[TASK] Zn on Hf's site near the interface of amorphous HfO2 on amorphous InGa3Zn2O8, 1.0 Å into the amorphous HfO2 from interface 1, at a site bonded to 5 O (remark: one site in one model; shallow levels aren't counted): stable charge state q at E_F = E_V (amorphous InGa3Zn2O8) = 1 e, q(E_F = E_CBM), a-InGa3Zn2O8 = -2 e
[B3LYP-D4/C-PCM] earliest transition state on the aqueous H2O2 oxidation path of the Si-Si bond of the silicon cluster Si(OH)3-SiH(SiH3)2, 3 further explicit waters, etchant at 1 mol/L, multistep oxidation; at this point: Si-O forms and H transfer: Si–Si(leaving group) distance = 2.357 angstrom, unsigned wavenumber of the imaginary mode = 300 cm⁻¹, Si···O distance for the bond being formed = 1.972 angstrom, angle between the forming bond and the leaving-group bond = 87 °
[HSE06 hybrid DFT] m-HfO2, defect pair of Ba incorporated on the Hf sublattice and Ta incorporated on the Hf sublattice, charge 0, spin 1/2, about C1 symmetry, nucleus: O with 3 Hf at 2.05 to 2.12 Å, 2.67 Å from the atom with the most spin (remark: this charge is never the stable one): ¹⁷O principal hyperfine coupling constant (smallest in magnitude) = -1.93 MHz, ¹⁷O A-tensor eigenvalue of intermediate magnitude = -2.06 MHz, principal component of A(¹⁷O) with the largest absolute value = -13.9 MHz, core-polarization contribution to the ¹⁷O isotropic hyperfine coupling constant = 3.10 MHz
[DD-PBE0 on HSE06 geometries] corundum (Al2O3), defect pair of Cl incorporated on the O sublattice and Y incorporated on the Al sublattice, charge 0, spin 1/2, about C1 symmetry, nucleus: Al with 5 O at 1.78 to 2.03 Å and 1 Cl at 2.12 Å, 4.15 Å from the atom with the most spin (remark: this charge is never the stable one; the isotropic part lacks core polarization): a_iso(²⁷Al) = 143 MHz, b(²⁷Al) = (A_∥ − A_iso)/2 = 4.87 MHz